Calculated properties

Task: estimate the HSE06 on r2SCAN geometries result for an In atom (neighbours O at 2.06, 2.09 and 2.19 Å; nearest metal In at 3.02 Å; 2.47 Å from the defect) with the most spin in its sphere at an O vacancy holding one H (charge 0; as H on metal; the missing O was bonded to 2 In and 2 Zn; nearest metals Zn at 1.9 Å, In at 2.0 Å, In at 2.5 Å, Zn at 2.8 Å and In at 3.5 Å) in a-InGaZnO4 obtained at a quenching rate of 270 K ps⁻¹ (remark: not checked against measurements; a learned potential made the glass; this method's Ga and In couplings were 30 to 70% too small in two measured radicals; the isotropic part lacks core polarization; this form is never the stable one in HSE06).
Answer: a_iso(¹¹⁵In) 4689 MHz, weakest principal hyperfine coupling to the indium-115 nucleus 4579 MHz, ¹¹⁵In hyperfine coupling tensor principal component (intermediate in magnitude) 4581 MHz and principal hyperfine parameter Aii of ¹¹⁵In (largest in magnitude) 4907 MHz

Q: What does LAK on r2SCAN geometries give for an In atom (neighbours O at 2.07, 2.11, 2.13 and 2.24 Å; nearest metal Ga at 2.81 Å; 2.77 Å from the defect) with the most spin in its sphere at an O vacancy holding one H (charge 0; as H on metal; the missing O was bonded to 3 In and 1 Ga; nearest metals Ga at 1.8 Å, In at 2.2 Å, In at 2.4 Å, In at 2.8 Å and Ga at 3.0 Å) in amorphous In-Ga oxide (In:Ga = 1:2) (remark: not checked against measurements; a learned potential made the glass; the isotropic part lacks core polarization; this form is never the stable one in HSE06)?
A: The a_iso(¹¹⁵In) is 2413 MHz, the weakest principal hyperfine coupling to the indium-115 nucleus is 2336 MHz, the ¹¹⁵In hyperfine coupling tensor principal component (intermediate in magnitude) is 2341 MHz and the principal hyperfine parameter Aii of ¹¹⁵In (largest in magnitude) is 2562 MHz.

Q: What does LAK on r2SCAN geometries give for an In atom (neighbours O at 2.06, 2.06, 2.08, 2.17 and 2.29 Å; nearest metal Zn at 3.28 Å; 4.36 Å from the defect) at an O vacancy (charge +1; the missing O was bonded to 2 In and 2 Zn; nearest metals Zn at 2.0 Å, In at 2.0 Å, In at 2.4 Å, Zn at 2.8 Å and In at 3.4 Å) in amorphous In-Ga-Zn oxide (In:Ga:Zn = 2:1:3) (remark: not checked against measurements; a learned potential made the glass; it may ionize in a larger cell; the isotropic part lacks core polarization; this form is never the stable one in HSE06)?
A: The a_iso(¹¹⁵In) is 62.7 MHz, the weakest principal hyperfine coupling to the indium-115 nucleus is 61.7 MHz, the ¹¹⁵In hyperfine coupling tensor principal component (intermediate in magnitude) is 62.5 MHz and the principal hyperfine parameter Aii of ¹¹⁵In (largest in magnitude) is 63.9 MHz.

Q: What does HSE06 on r2SCAN geometries give for an In atom (neighbours O at 2.07, 2.13, 2.20 and 2.41 Å; nearest metal In at 3.06 Å; 1.82 Å from the defect) with the most spin in its sphere at an O vacancy (charge +1; the missing O was bonded to 3 In and 1 Zn; nearest metals In at 1.8 Å, In at 2.2 Å, Zn at 2.2 Å, In at 2.8 Å and In at 3.6 Å) in amorphous In-Zn oxide (In:Zn = 2:1) (remark: not checked against measurements; a learned potential made the glass; it may ionize in a larger cell; this method's Ga and In couplings were 30 to 70% too small in two measured radicals; the isotropic part lacks core polarization; this form is never the stable one in HSE06)?
A: The a_iso(¹¹⁵In) is 3970 MHz, the weakest principal hyperfine coupling to the indium-115 nucleus is 3901 MHz, the ¹¹⁵In hyperfine coupling tensor principal component (intermediate in magnitude) is 3904 MHz and the principal hyperfine parameter Aii of ¹¹⁵In (largest in magnitude) is 4106 MHz.

Q: What does LAK on r2SCAN geometries give for an In atom (neighbours O at 2.14, 2.16, 2.17, 2.18, 2.24 and 2.31 Å; nearest metal Zn at 3.04 Å; 4.23 Å from the defect) at interstitial H (charge 0; as H on metal; nearest metals Zn at 1.7 Å, In at 2.1 Å, In at 2.5 Å, Zn at 2.9 Å and Zn at 3.0 Å) in non-crystalline In-Zn oxide of metal composition In:Zn = 1:2 (remark: a learned potential made the glass; the structure isn't a minimum in HSE06; the isotropic part lacks core polarization; this form is never the stable one in HSE06)?
A: The a_iso(¹¹⁵In) is -52.0 MHz, the weakest principal hyperfine coupling to the indium-115 nucleus is -49.5 MHz, the ¹¹⁵In hyperfine coupling tensor principal component (intermediate in magnitude) is -53.1 MHz and the principal hyperfine parameter Aii of ¹¹⁵In (largest in magnitude) is -53.3 MHz.

Q: What does LAK on r2SCAN geometries give for an In atom (neighbours O at 2.16, 2.21, 2.22, 2.24, 2.25 and 2.29 Å; nearest metal Ga at 3.13 Å; 4.91 Å from the defect) at an O vacancy (charge +1; the missing O was bonded to 1 In, 1 Ga and 1 Zn; nearest metals Zn at 1.7 Å, Ga at 2.0 Å, In at 2.2 Å, Ga at 2.8 Å and Zn at 3.5 Å) in amorphous In-Ga-Zn oxide (In:Ga:Zn = 2:1:1) (remark: not checked against measurements; a learned potential made the glass; it may ionize in a larger cell; the isotropic part lacks core polarization; this form is never the stable one in HSE06)?
A: The a_iso(¹¹⁵In) is 38.3 MHz, the weakest principal hyperfine coupling to the indium-115 nucleus is 36.7 MHz, the ¹¹⁵In hyperfine coupling tensor principal component (intermediate in magnitude) is 37.0 MHz and the principal hyperfine parameter Aii of ¹¹⁵In (largest in magnitude) is 41.1 MHz.

Q: What does LAK on r2SCAN geometries give for an In atom (neighbours O at 2.06, 2.10, 2.16, 2.24, 2.27 and 2.36 Å; nearest metal Ga at 3.15 Å; 5.46 Å from the defect) at an O vacancy (charge +1; the missing O was bonded to 1 In and 2 Ga; nearest metals Ga at 1.7 Å, In at 2.1 Å, Ga at 2.3 Å, Ga at 3.2 Å and Ga at 3.7 Å) in amorphous multicomponent oxide with In, Ga and Zn cations in a mole ratio of 2:3:1 (remark: not checked against measurements; a learned potential made the glass; the isotropic part lacks core polarization; this form is never the stable one in HSE06)?
A: The a_iso(¹¹⁵In) is 45.0 MHz, the weakest principal hyperfine coupling to the indium-115 nucleus is 42.7 MHz, the ¹¹⁵In hyperfine coupling tensor principal component (intermediate in magnitude) is 43.0 MHz and the principal hyperfine parameter Aii of ¹¹⁵In (largest in magnitude) is 49.4 MHz.

Q: What does r2SCAN give for an In atom (neighbours O at 2.10, 2.13, 2.19, 2.27 and 2.45 Å; H at 1.99 Å; nearest metal Ga at 3.00 Å; 1.99 Å from the defect) at an O vacancy holding one H (charge 0; as H on metal; the missing O was bonded to 1 In and 2 Ga; nearest metals Ga at 1.6 Å, Ga at 1.9 Å, In at 2.5 Å, Zn at 3.3 Å and In at 3.5 Å) in amorphous In-Ga-Zn oxide (In:Ga:Zn = 1:3:2) (remark: not checked against measurements; a learned potential made the glass; it may ionize in a larger cell; this method's Ga and In couplings were 30 to 70% too small in two measured radicals; the isotropic part lacks core polarization; this form is never the stable one in HSE06)?
A: The a_iso(¹¹⁵In) is 776 MHz, the weakest principal hyperfine coupling to the indium-115 nucleus is 742 MHz, the ¹¹⁵In hyperfine coupling tensor principal component (intermediate in magnitude) is 742 MHz and the principal hyperfine parameter Aii of ¹¹⁵In (largest in magnitude) is 844 MHz.